Computed values

Within DFT-r2SCAN, the Pd_i defect in o-HfO2 [Pca2_1, no. 29] (remark: the spin is unsure; a lower state may be missing) is found to have a number of unpaired electrons (q = -4) of 0.0, a local magnetic moment on the Pd atom in charge state +1, within its PAW sphere of 0.62 μB and a local magnetic moment on the Pd atom in charge state -3, within its PAW sphere of 0.08 μB. Within ωB97X-D3(BJ), the transition state of the gas-phase ligand exchange MoHCp(CO)3 + AlH3 → MoH2(CO)3 + AlH2Cp (singlet path, step 1 of 2) is found to have an unsigned imaginary frequency ν_i of 250 1/cm, a molybdenum–aluminum interatomic distance for the additional bond joining the reactants of 3.04 Å, a Mo-Al Mayer bond order (extra bond between the reactants) of 0.19 and a Hirshfeld charge of the first reactant fragment of 0.19 e. Within rev-vdW-DF2 on r²SCAN+rVV10 geometries, the reaction Si-O + HCl → Si-Cl + H-O of one molecule with one Si-O bond in amorphous silicon oxycarbide with 9% C and no H (modelled as Si42C10O64) (mean over 3 typical bonds) (remark: barely checked against measurements; the glass is a bond-switching model; probably about 0.2 eV too low, to judge by coupled cluster on molecules; at some sites the attacked bond doesn't fully break) is found to have an E(TS) − E(free molecule) − E(empty glass) of 1.72 eV and a barrier height from the molecule's lowest-energy configuration adjacent to the bond of 1.68 eV. the Si(OH)3–OHf(OH)3 molecule in water (prior to attack on the bond marked by the dash) was studied in ωB97M-V/SMD//B3LYP-D4, where its Wiberg bond order between the central Si and the leaving O equals 0.79, its intrinsic atomic orbital (IAO) charge on the Si center equals 1.95 e, its charge of the departing O atom in the intrinsic atomic orbital basis equals -0.96 e, its HOMO level equals -11.060 eV and its lowest virtual orbital energy ε_L (possibly a diffuse state) equals 0.476 eV. Within DFT-r2SCAN, an O atom (bonded to 1 In, 1 Ga and 2 Zn; 3.69 Å from the defect) at an O vacancy (charge 0; the missing O was bonded to 3 In and 1 Zn; nearest metals In at 1.9 Å, In at 2.2 Å, Zn at 2.3 Å, In at 2.3 Å and Zn at 3.2 Å) in amorphous oxide with a metal composition of In:Ga:Zn = 4:2:3 (remark: not checked against measurements; a learned potential made the glass; it may ionize in a larger cell; with the core hole its sign may differ) is found to have an initial-state ΔBE(O 1s) vs. the O mean in the defect-free film of 0.89 eV and an O 1s BE shift (initial state only, same atom, defective minus pristine) of 0.00 eV. the reaction Si2H6* + Cl* → SiH3SiH2* + HCl* on Si-terminated tetragonal MoSi2(112) was studied in rev-vdW-DF2 (remark: this method missed its lab check), where its E_act vs. separately adsorbed reactants equals 1.41 eV. The Si_N defect in GaN (spin state with total moment 1 μB for defect charge 0 and 0 μB for defect charge -1) was studied in DFT-r2SCAN (remark: from an extrapolated curve; such barriers missed their lab check, and real ones can be far lower), where its classical hole-capture energy barrier from the crossing of the configuration-coordinate curves, initial charge -1 equals 0.44 eV. Within CCSD(T)//ωB97X-D3(BJ), the gas-phase DEA pathway of Os(OH)2 with Os(OH)⁻ as the ionic fragment and OH as the neutral fragment (remark: not checked against measurements; a ground state's spin is unsure) is found to have a thermochemical threshold E_th(0 K) of 3.06 eV. the reaction MoH2(Cp)* → MoH2* + (Cp)* on Mo(110) was studied in harmonic transition-state theory on r²SCAN+rVV10//rev-vdW-DF2 (remark: the same calculation in rev-vdW-DF2 missed its lab check on barriers), where its log10(k_1/s⁻¹), forward step, T = 200 °C equals 9.2, its log10(k_1/s⁻¹), forward step, T = 300 °C equals 9.8, its log10(k_1/s⁻¹), forward step, T = 400 °C equals 10.2 and its log10 of the reverse rate constant in s⁻¹ at 300 °C, per site at unit coverages equals 10.3. Mg_Ga point defect in suspended monolayer GaSe was studied in r²SCAN+rVV10 (remark: a lower bound, as the guest's own compounds aren't counted; not checked against measurements), where its neutral defect formation energy under Ga-rich conditions, with μ_Mg referenced to hcp Mg equals 0.20 eV and its neutral defect formation energy under Se-rich conditions, with μ_Mg referenced to hcp Mg equals -1.06 eV. A surface Ru atom (bonded to 9 Ru, and to O of the adsorbate; 1.2 Å below the adsorbate-free surface's top heavy atom) beside intact adsorbed MeOH on Ru(0001), with a quarter layer of O in hcp hollows (2×2) (coverage 0.99 per nm²) was studied in PBEsol ΔSCF on r²SCAN+rVV10 geometries, where its Ru 3d5/2 XPS peak position on a Fermi-referenced binding-energy scale calibrated with one measured line equals 279.75 eV and its ruthenium 3d5/2 core-electron binding energy shift (ΔCEBE) from the same level in the substrate equals -0.24 eV. MeNH2 adsorbed on hydroxylated anatase TiO2(001), with 4.7 terminal OH per nm² (coverage 0.78 per nm², intact) was studied in rev-vdW-DF2//r²SCAN+rVV10 (remark: not checked against measurements; the real surface's reconstruction is left out; at best metastable, as a reacted form is lower in r2SCAN+rVV10), where its ΔE_ads (negative means binding) equals -0.95 eV. Within PBEsol ΔSCF on HSE06+D3(BJ) geometries, an O atom (bonded to 2 Hf at 1.98 to 2.01 Å with an angle of 104°; 5.5 Å into the amorphous HfO2 from the interface) in a stack of amorphous HfO2/monolayer WSe2 stack (remark: atoms' shifts narrowly missed their lab check; one small model of the interface) is found to have an O 1s CLS vs. mean BE inside a-HfO2 of -0.55 eV, an initial-state component of the oxygen 1s chemical shift from the mean peak position inside the amorphous HfO2 of -0.46 eV and an O 1s binding-energy shift due to final-state effects (reference: average line inside the amorphous HfO2 film) of -0.09 eV. AlH3Cl* → AlH3* + Cl* on W(110) was studied in harmonic transition-state theory on r²SCAN+rVV10//rev-vdW-DF2 (remark: the same calculation in rev-vdW-DF2 missed its lab check on barriers), where its log10(k_1/s⁻¹), forward step, T = 200 °C equals 7.3, its log10(k_1/s⁻¹), forward step, T = 300 °C equals 8.3, its log10(k_1/s⁻¹), forward step, T = 400 °C equals 9.0 and its log10 of the reverse rate constant in s⁻¹ at 300 °C, per site at unit coverages equals 8.0. Au2Lu5Te2 [Cmce, no. 64] (r²SCAN geometry, b < c < a setting) was studied in r²SCAN + Boltzmann transport with a constant relaxation time (remark: this method missed its lab check on Hall coefficients for a constant mean free path; without dispersion, so weakly bound layers or chains may lie too far apart; so anisotropic that a polycrystal's value can lie far from the mean), where its ordinary R_H (B ∥ a, B → 0, 295 K) equals 4.24 ×10⁻¹⁰ m³/C, its weak-field ordinary Hall coefficient at 295 K with the magnetic field along the b axis equals -11.2 ×10⁻¹⁰ m³/C, its initial slope dρ_H/dB of the ordinary Hall resistivity at 295 K for B ∥ c (negative if electron-like) equals 8.80 ×10⁻¹⁰ m³/C and its ordinary Hall coefficient R_0 in the weak-field limit at 295 K, averaged over directions (negative for electron-like carriers) equals 0.605 ×10⁻¹⁰ m³/C. ligand exchange between Rh(CH2CHCH2)(CO)2 and SiH3N(CH3)2 to give Rh(N(CH3)2)(CO)2 and SiH3CH2CHCH2 in the gas phase was studied in transition-state theory with Eckart tunneling on ωB97M-V//ωB97X-D3(BJ) (remark: not checked against measurements), where its log₁₀ of the rate coefficient in cm³ molecule⁻¹ s⁻¹ at 100 °C in the high-pressure limit equals -34.7, its log₁₀ of the rate coefficient in cm³ molecule⁻¹ s⁻¹ at 200 °C in the high-pressure limit equals -30.9, its log₁₀ of the rate coefficient in cm³ molecule⁻¹ s⁻¹ at 300 °C in the high-pressure limit equals -28.4 and its log₁₀ of the rate coefficient in cm³ molecule⁻¹ s⁻¹ at 400 °C in the high-pressure limit equals -26.6. TiN [Fm-3m, no. 225] (uniaxial tension along [111] superimposed on a constant hydrostatic tensile stress of 2 GPa, other stress components relaxed, stress and strain relative to the hydrostatic state) was studied in DFT-r2SCAN (remark: past the first instability in r2SCAN), where its transverse strain ε_⊥ orthogonal to [1-10] and the load under an applied tensile strain of 15% equals -2.6 %, its transverse strain ε_⊥ orthogonal to [1-10] and the load under an applied tensile strain of 17.5% equals -2.8 %, its transverse strain ε_⊥ orthogonal to [1-10] and the load under an applied tensile strain of 20% equals -3.0 %, its transverse strain ε_⊥ orthogonal to [1-10] and the load under an applied tensile strain of 22.5% equals -3.2 %, its transverse strain ε_⊥ orthogonal to [1-10] and the load under an applied tensile strain of 25% equals -3.3 % and its transverse strain ε_⊥ orthogonal to [1-10] and the load under an applied tensile strain of 27.5% equals -3.4 %. Within ωB97M(2)//PBE0-D3(BJ), the gas-phase reaction SiF3Br → SiF2Br + F is found to have a DH_298 (bond dissociation enthalpy) of 660.0 kJ mol⁻¹. Within r²SCAN on r²SCAN+rVV10 geometries, the adsorbed product of the step O-Hf(NEtMe)2(OH)* + H2O → O-Hf(NEtMe)(OH)2* + HNEtMe (earlier: Hf(NEtMe)4 binds at O-H and loses NEtMe as HNEtMe, then H2O replaces the grafted group's NEtMe with OH, releasing HNEtMe) on (101) face of alpha-cristobalite SiO2 carrying 4.9 hydroxyls per square nanometre as single silanols (coverage = 0.61/nm2) (remark: the product may have lower forms) is found to have a ΔE_vac (adsorbate-covered minus adsorbate-free surface) of -0.56 eV. Within DFT-HSE06, (O2)_i in amorphous In–Ga–Zn–O (In:Ga:Zn = 4:1:1) (mean of sites neighboring voids, ε_F at the CBM, chemical potential set by O2 gas) (remark: a learned potential made the glass; not checked against measurements, and a related check on crystals missed; without dispersion) is found to have a formation energy in charge state 0 of 1.10 eV, a formation energy in charge state -1 of 0.55 eV and a formation energy in charge state -2 of 0.21 eV. the loss of one I atom from adsorbed AlF2I to the Al/Ir-terminated IrAl(110) surface, leaving AlF2* and I* was studied in harmonic transition-state theory on r²SCAN+rVV10//rev-vdW-DF2 (remark: the same calculation in rev-vdW-DF2 missed its lab check on barriers; a pose with a barely broken bond is lower; DFT didn't follow the whole path), where its log10(k_1/s⁻¹), forward step, T = 200 °C equals 12.4, its log10(k_1/s⁻¹), forward step, T = 300 °C equals 12.4 and its log10(k_1/s⁻¹), forward step, T = 400 °C equals 12.4. wurtzite-structure GaN containing 25 at.% zinc and 12.5 at.% niobium relative to total cations (zero stress, one Ga30Zn12Nb6N48 special quasirandom structure (SQS), single-domain) was studied in r²SCAN+rVV10, where its clamped-ion piezoelectric constant e33 equals -0.99 C/m², its e33, ionic part equals 2.07 C/m² and its clamped-ion component C33 of the elastic tensor equals 415 GPa. Within r²SCAN with a full core hole, an O atom (neighbours Ga at 1.83 Å (which has 4 O), Zn at 1.96 Å (4 O), In at 2.24 Å (6 O)) in amorphous oxide with a metal composition of In:Ga:Zn = 1:3:6 (quench 4, defect-free, rearranged to lower energy, 1 eV broadening, energies calibrated to expt. ZnO peak) (remark: not checked against measurements; a learned potential made the glass) is found to have an oxygen K-edge photoabsorption cross section at peak 1 of 4 of 1.08 Mb, a peak absorption cross section at the oxygen K edge (2nd peak out of 4) of 0.56 Mb, an absolute height of the 3rd of 4 oxygen K-edge absorption peaks of 0.49 Mb and a photoabsorption cross-section σ at O K-edge peak 4 of 4 of 0.52 Mb. Er substituting for C in zincblende SiC (μ_i = μ_i(pure element) for every species) was studied in DFT-HSE06 (remark: the guest's 4f shell is frozen; not checked against measurements), where its formation energy with the Fermi level at midgap equals 9.04 eV, its stable charge state q at midgap E_F equals 2 e, its formation energy at the VBM for charge state +4 equals 5.47 eV, its formation energy at the VBM for charge state +3 equals 5.74 eV and its formation energy at the VBM for charge state +2 equals 6.82 eV. Within LAK, H_O in the Mo(110)–m-HfO2(010)–Mo(110) capacitor stack (1.8 Å from the terminating plane of the electrode at interface 1, local bonding 2 Hf + 2 Mo, density per area 9.4×10¹³ cm⁻²) (remark: one site in one model; the defect moves or rebonds away from this site; only its sign was checked against measurements) is found to have a change in electron barrier height, ΔΦ_B,n (positive = higher EWF) of 0.01 eV. Within ωB97X-D3(BJ), the gas-phase silylation Ni(CH2CHCH2)Cp + SiH4 → Ni(SiH3)Cp + CH3CHCH2 is found to have a ΔS‡ (298 K, 1 bar, singlet path, vs. separated reactants) of -133.1 J/(mol K) and a ZPE(TS) − ΣZPE(isolated reactants) for the singlet path of 3.4 kJ mol⁻¹. The nearest metal to an H on metal at an O vacancy holding one H (charge +1) in amorphous oxide of In and Zn in the atomic ratio 1:2 was studied in LAK ΔSCF on r²SCAN geometries (remark: not checked against measurements; a learned potential made the glass; without the cell's charged background, about 0.2 eV higher per unit of positive charge; some sites include a lasting rearrangement of the glass), where its Zn 2p BE shift vs. the defect-free film's Zn mean (average of 5 Zn sites) equals 0.24 eV, its minimum Zn 2p core-level binding-energy shift over 5 Zn sites (relative to the Zn mean in the defect-free film) equals -0.04 eV and its E_b(Zn 2p, highest of 5 Zn sites) − E_b(Zn 2p, defect-free film mean) equals 0.49 eV. the loss of one Cl atom from adsorbed Al(CH3)BrCl to the Al/Sc-terminated Al3Sc(111) surface, leaving Al(CH3)Br* and Cl* was studied in harmonic transition-state theory on optB88-vdW//rev-vdW-DF2 (remark: the same calculation in rev-vdW-DF2 missed its lab check on barriers), where its log10(k_1/s⁻¹), forward step, T = 200 °C equals 10.8, its log10(k_1/s⁻¹), forward step, T = 300 °C equals 11.0, its log10(k_1/s⁻¹), forward step, T = 400 °C equals 11.3, its log10 of the reverse rate constant in s⁻¹ at 300 °C, per site at unit coverages equals 9.9 and its base-10 logarithm of the reactive sticking coefficient at 300 °C equals 0.0. the gas-phase reaction AlCl2(NiPr2) → AlCl2(NHiPr) + propene was studied in transition-state theory on ωB97M-V//PBE0-D3(BJ) (remark: not checked against measurements), where its log10(k∞/s⁻¹) at 200 °C equals -18.9, its log10(k∞/s⁻¹) at 300 °C equals -13.2 and its log10(k∞/s⁻¹) at 400 °C equals -9.2. SiH2OC(CH3)(CHC(CH3)(O))* on Si-terminated PtSi(011) (b < a < c setting) was studied in rev-vdW-DF2 (remark: some starts fell apart, so it may be short-lived), where its shortest O–Si bond length between adsorbate and surface equals 1.68 Å, its shortest C–Si bond length between adsorbate and surface equals 1.99 Å, its shortest Si–Pt bond length between adsorbate and surface equals 2.42 Å, its maximum C–C bond distance in the adsorbate equals 1.53 Å, its longest C-O bond length in the adsorbate equals 1.42 Å and its r(O–Si) within the adsorbate equals 1.67 Å. Within scalar-relativistic r²SCAN, an isolated neutral Sb–Xe atom pair (most stable electronic state found) is found to have an energy of the next electron configuration found above the lowest at 2.8 Å separation of 0.14 eV and an energy of the next electron configuration found above the lowest at 3 Å separation of 0.61 eV. Sc-doped wurtzite ZnO with Sc on 4.17% of cation sites and charge-compensating vacancies on 2.08% of cation sites (zero stress, one Zn45Sc2O48 special quasirandom structure (SQS)) was studied in DFT-PBEsol, where its cell parameter a equals 3.243 Å and its c-axis lattice constant equals 5.196 Å.